Simulation summary

r2SCAN+rVV10 predicts that half-Heusler IrZrAs has a hole mass in the heaviest direction of 0.50 mₑ, a holes' distance to the next band at their edge of 0.00 eV, an electrons' least distance to the next band, among the states near their edge of 2.04 eV, a holes' least distance to the next band, among the states near their edge of 0.00 eV and a mean mass of the heavier carrier of 0.50 mₑ.
r2SCAN+rVV10 predicts that BaCd2P2 (barium cadmium phosphide) in P-3m1 has a hole mass in the heaviest direction of 0.69 mₑ, a holes' distance to the next band at their edge of 0.00 eV, an electrons' least distance to the next band, among the states near their edge of 0.04 eV, a holes' least distance to the next band, among the states near their edge of 0.00 eV and a mean mass of the heavier carrier of 0.41 mₑ.
DFT (r2SCAN) predicts that AgP6I in P-1 has a hole mass in the heaviest direction of 8.94 mₑ, a holes' distance to the next band at their edge of 0.38 eV, an electrons' least distance to the next band, among the states near their edge of 0.22 eV, a holes' least distance to the next band, among the states near their edge of 0.06 eV, a distance from the electrons' edge to the other spin's of 0.00 eV and a distance from the holes' edge to the other spin's of 0.00 eV.
DFT (r2SCAN) gives alpha-sodium antimony disulfide a hole mass in the heaviest direction of 0.87 mₑ, a holes' distance to the next band at their edge of 0.86 eV, an electrons' least distance to the next band, among the states near their edge of 0.00 eV, a holes' least distance to the next band, among the states near their edge of 0.79 eV and a greatest mass of either carrier in any direction in r2SCAN of 4.13 mₑ.
DFT (r2SCAN) gives RuAsP in P2/m a hole mass in the heaviest direction of 0.49 mₑ, a holes' distance to the next band at their edge of 0.47 eV, an electrons' least distance to the next band, among the states near their edge of 0.36 eV, a holes' least distance to the next band, among the states near their edge of 0.40 eV, a distance from the electrons' edge to the other spin's of 0.00 eV and a distance from the holes' edge to the other spin's of 0.00 eV.
DFT (r2SCAN) gives LiNbO3-type zinc metagermanate a hole mass in the heaviest direction of 4.52 mₑ, a holes' distance to the next band at their edge of 0.00 eV, an electrons' least distance to the next band, among the states near their edge of 3.68 eV and a holes' least distance to the next band, among the states near their edge of 0.00 eV.
DFT (r2SCAN) predicts that SnLi2TeO6 in R3 has a hole mass in the heaviest direction of 4.37 mₑ, a density-of-states mass of the holes of 11.06 mₑ, a holes' distance to the next band at their edge of 0.17 eV and a holes' least distance to the next band, among the states near their edge of 0.00 eV.
DFT (r2SCAN) gives SrMg2As2 in P-3m1 a hole mass in the heaviest direction of 0.69 mₑ, a holes' distance to the next band at their edge of 0.00 eV, an electrons' least distance to the next band, among the states near their edge of 1.34 eV, a holes' least distance to the next band, among the states near their edge of 0.00 eV, a distance from the electrons' edge to the other spin's of 0.00 eV and a distance from the holes' edge to the other spin's of 0.00 eV.
DFT (r2SCAN) predicts that NaHf2N3 in I4/mmm has a hole mass in the heaviest direction of 1.132 mₑ and a holes' distance to the next band at their edge of 0.00 eV.
r2SCAN+rVV10 gives LaPS in P21/m a hole mass in the heaviest direction of 3.56 mₑ, a holes' distance to the next band at their edge of 0.85 eV, an electrons' least distance to the next band, among the states near their edge of 0.95 eV, a holes' least distance to the next band, among the states near their edge of 0.69 eV and a mean mass of the heavier carrier of 2.49 mₑ.
r2SCAN+rVV10 predicts that Cd8Te7Cl2 in Cm has a hole mass in the heaviest direction of 5.64 mₑ, a holes' distance to the next band at their edge of 0.06 eV, an electrons' least distance to the next band, among the states near their edge of 0.89 eV, a holes' least distance to the next band, among the states near their edge of 0.05 eV, a distance from the electrons' edge to the other spin's of 0.00 eV and a distance from the holes' edge to the other spin's of 0.00 eV.
DFT (r2SCAN) gives InBiS2Cl2 in P21/m (remark: or more) a hole mass in the heaviest direction of 50 mₑ.